* tetragonal CaPdIn$_5$ in #123, neutral interstitial N, cell size N$_{atoms}$ = 28: HISS density of states within about 0.4 eV of the Fermi energy 0.303 states/eV per atom
* monoclinic Sc$_3$SiSe$_2$ in #15, neutral vacancy on the Sc sublattice (site 1 of 2), cell size N$_{atoms}$ = 36: r2SCAN density of states within about 0.4 eV of the Fermi energy 0.238 states/eV per atom
* hexagonal Be$_2$Hf in #191: MS-PBEl density of states within about 0.4 eV of the Fermi energy 0.548 states/eV per atom
* monoclinic HfZrTa$_4$Mo$_2$C$_6$ in #6: r2SCAN+SOC density of states within about 0.4 eV of the Fermi energy 0.259 states/eV per atom